First-principles data

We ran r2SCAN+rVV10 on hexagonal Co<sub>2</sub>AsTe<sub>2</sub> (No. 194) and found that its volumetric mass density is 7.86 g cm⁻³, its signed distance to the hull of all other phases (positive above) is 43 meV per atom, its cohesive energy (E<sub>coh</sub>) is 3.78 eV/atom and its DOS at the Fermi level is 0.47 per eV per atom.